Calculated properties

Compound & Space group & System & Functional & Remark & Result \\
\hline
orthorhombic lanthanum dititanate & Cmc21, No. 36 & gallium substitutional on titanium (Ga_Ti) (site 2 of 2), 1 in 8 & PBEsol & - & unit-cell edge length a 3.908 Å; lattice parameter b 25.36 Å; c-axis length 5.518 Å; average bond length at the dopant site (5 nearest neighbors) 1.963 Å; ΔV_atom/V_atom -0.058 % \\
Mo3CsSe3 & P63/m, No. 176 & chlorine substitutional on selenium (Cl_Se), 1 in 12 & revPBE & - & computed HOMO-LUMO gap 0.000 eV \\
ordered W0.5Mo0.5S2 & - & neutral missing sulfur atom (v_S) (next to 2 Mo and 1 W) in a sheet, 36-atom cell & PBE0 & - & ionisation energy 6.5 eV \\
Au4Pd & C2/m, No. 12 & - & PET-OMat-S (machine-learned potential) & without LO-TO splitting & top zone-centre optical mode 157 cm-1 \\